Computed values

## amorphous In-Ga-Zn oxide (In:Ga:Zn = 1:2:1), O atom (bonded to 2 In, 1 Ga and 1 Zn at 1.89 to 2.27 Å), defect-free, quenched sample 6
HSE06 on r2SCAN geometries results
remark: such values missed their lab check; a learned potential made the glass
nuclear quadrupole coupling constant C_Q of ¹⁷O: 1.62 MHz

## amorphous In-Zn oxide (In:Zn = 1:2), O atom (bonded to 1 In and 3 Zn; 3.13 Å from the defect) at an O vacancy holding one H (charge +1; as H on metal; the missing O was bonded to 2 In and 2 Zn; nearest metals Zn at 1.9 Å, In at 2.3 Å, Zn at 2.6 Å, In at 2.7 Å and Zn at 3.1 Å)
r2SCAN results
remark: such values missed their lab check; a learned potential made the glass
nuclear quadrupole coupling constant C_Q of ¹⁷O: -3.15 MHz
EFG tensor asymmetry: 0.87

## a-Ga-Zn-O (cation ratio Ga:Zn = 5:1), O atom (bonded to 3 Ga; 3.53 Å from the defect) at an O vacancy (charge 0; the missing O was bonded to 2 Ga and 1 Zn; nearest metals Zn at 1.6 Å, Ga at 1.7 Å, Ga at 1.7 Å, Ga at 3.2 Å and Ga at 3.7 Å)
HSE06 on r2SCAN geometries results
remark: such values missed their lab check; a learned potential made the glass
nuclear quadrupole coupling constant C_Q of ¹⁷O: 5.17 MHz

## amorphous In-Ga oxide (In:Ga = 1:5), O atom (bonded to 1 In and 2 Ga; 2.83 Å from the defect) at interstitial H (charge -1; as H on metal; nearest metals Ga at 1.5 Å, Ga at 2.6 Å, Ga at 2.7 Å, In at 2.8 Å and Ga at 3.1 Å)
r2SCAN results
remark: such values missed their lab check; a learned potential made the glass; usually not the lowest form at this charge; includes a lasting rearrangement of the glass
nuclear quadrupole coupling constant C_Q of ¹⁷O: 3.05 MHz
EFG tensor asymmetry: 0.43

## a-In-Zn-O (cation ratio In:Zn = 5:1), O atom (bonded to 3 In; 3.74 Å from the defect) at interstitial H (charge +1; as a hydroxyl; nearest metals Zn at 2.4 Å, In at 2.7 Å, In at 2.8 Å, In at 3.0 Å and In at 3.5 Å)
r2SCAN results
remark: such values missed their lab check; a learned potential made the glass
nuclear quadrupole coupling constant C_Q of ¹⁷O: 5.45 MHz
EFG tensor asymmetry: 0.20

## amorphous In-Ga-Zn-O (In:Ga:Zn = 3:1:1), O atom (neighbours Zn at 2.06 Å (which has 4 O), In at 2.14 Å (6 O), In at 2.20 Å (5 O), In at 2.22 Å (5 O); 2.68 Å from the defect) at an O vacancy (charge +2; the missing O was bonded to 2 In and 2 Zn; nearest metals Zn at 2.2 Å, In at 2.5 Å, Zn at 2.6 Å, In at 2.7 Å and Zn at 3.6 Å)
HSE06 on r2SCAN geometries results
remark: such values missed their lab check; a learned potential made the glass; the sign means little, as η is near 1
nuclear quadrupole coupling constant C_Q of ¹⁷O: 1.43 MHz
EFG tensor asymmetry: 0.96

## a-Ga-Zn-O (cation ratio Ga:Zn = 1:1), O atom (bonded to 2 Ga and 1 Zn at 1.79 to 2.11 Å), defect-free, quenched sample 5
HSE06 on r2SCAN geometries results
remark: such values missed their lab check; a learned potential made the glass
nuclear quadrupole coupling constant C_Q of ¹⁷O: 5.87 MHz

## amorphous form of Ga$_{2}$O$_{3}$, O atom (bonded to 3 Ga; 3.33 Å from the defect) at interstitial H (charge -1; as a hydroxyl; nearest metals Ga at 2.4 Å, Ga at 2.5 Å, Ga at 2.6 Å, Ga at 2.6 Å and Ga at 2.9 Å)
LAK on r2SCAN geometries results
remark: such values missed their lab check; a learned potential made the glass; metals trap two of the electrons; includes a lasting rearrangement of the glass
nuclear quadrupole coupling constant C_Q of ¹⁷O: 6.43 MHz

## melt-quenched amorphous InGaZnO$_{4}$ (quench rate 3 K/ps), O atom (bonded to 1 In, 1 Ga and 2 Zn; 3.72 Å from the defect) at interstitial H (charge -1; as H on metal; nearest metals Ga at 1.8 Å, In at 1.9 Å, Ga at 2.6 Å, In at 2.8 Å and Zn at 3.5 Å)
r2SCAN results
remark: such values missed their lab check; a learned potential made the glass; usually not the lowest form at this charge; includes a lasting rearrangement of the glass
nuclear quadrupole coupling constant C_Q of ¹⁷O: 2.63 MHz
EFG tensor asymmetry: 0.68

## a-In-Ga-O (cation ratio In:Ga = 1:2), O atom (bonded to 2 In and 1 Ga; 3.61 Å from the defect) at interstitial H (charge -1; as H on metal; nearest metals Ga at 1.6 Å, Ga at 1.8 Å, Ga at 2.9 Å, Ga at 3.1 Å and In at 3.2 Å)
r2SCAN results
remark: such values missed their lab check; a learned potential made the glass; usually not the lowest form at this charge; includes a lasting rearrangement of the glass
nuclear quadrupole coupling constant C_Q of ¹⁷O: 5.23 MHz
EFG tensor asymmetry: 0.20

## a-In-Ga-O (cation ratio In:Ga = 2:1), O atom (bonded to 1 In and 2 Ga at 1.82 to 2.15 Å), defect-free, quenched sample 3
r2SCAN results
remark: such values missed their lab check; a learned potential made the glass
nuclear quadrupole coupling constant C_Q of ¹⁷O: 5.77 MHz
EFG tensor asymmetry: 0.65

## a-Ga-Zn-O (cation ratio Ga:Zn = 1:5), O atom (bonded to 4 Zn at 1.93 to 2.10 Å), defect-free, quenched sample 3
r2SCAN results
remark: such values missed their lab check; a learned potential made the glass
nuclear quadrupole coupling constant C_Q of ¹⁷O: -2.30 MHz
EFG tensor asymmetry: 0.53

## a-Ga-Zn-O (cation ratio Ga:Zn = 2:1), O atom (bonded to 3 Ga; 2.64 Å from the defect) at an O vacancy holding one H (charge +1; as H on metal; the missing O was bonded to 2 Ga and 1 Zn; nearest metals Ga at 1.6 Å, Zn at 2.4 Å, Ga at 2.4 Å, Ga at 3.1 Å and Ga at 3.1 Å)
LAK on r2SCAN geometries results
remark: such values missed their lab check; a learned potential made the glass
nuclear quadrupole coupling constant C_Q of ¹⁷O: 4.49 MHz

## a-In-Zn-O (cation ratio In:Zn = 1:5), O atom (bonded to 4 Zn; 3.53 Å from the defect) at interstitial H (charge +1; as a hydroxyl; nearest metals In at 2.5 Å, Zn at 2.5 Å, Zn at 2.6 Å, Zn at 2.8 Å and Zn at 2.8 Å)
HSE06 on r2SCAN geometries results
remark: such values missed their lab check; a learned potential made the glass; includes a lasting rearrangement of the glass; the sign means little, as η is near 1
nuclear quadrupole coupling constant C_Q of ¹⁷O: 2.02 MHz

## amorphous In-Ga-Zn-O (In:Ga:Zn = 4:1:1), O atom (bonded to 3 In and 1 Zn; 3.38 Å from the defect) at interstitial H (charge -1; as H on metal; nearest metals Ga at 1.6 Å, In at 2.0 Å, In at 3.1 Å, In at 3.3 Å and In at 3.4 Å)
r2SCAN results
remark: such values missed their lab check; a learned potential made the glass; usually not the lowest form at this charge; includes a lasting rearrangement of the glass
nuclear quadrupole coupling constant C_Q of ¹⁷O: -2.38 MHz
EFG tensor asymmetry: 0.22

## amorphous In-Ga-Zn-O (In:Ga:Zn = 2:1:2), O atom (bonded to 1 In, 2 Ga and 1 Zn; 2.57 Å from the defect) at an O vacancy holding two H (charge +2; as one H on metal and a hydroxyl; the missing O was bonded to 2 In and 1 Zn; nearest metals In at 1.8 Å, Zn at 2.5 Å, Zn at 2.7 Å, In at 2.8 Å and Zn at 3.2 Å)
LAK on r2SCAN geometries results
remark: such values missed their lab check; a learned potential made the glass; the structure isn't a minimum in HSE06; includes a lasting rearrangement of the glass
nuclear quadrupole coupling constant C_Q of ¹⁷O: 1.74 MHz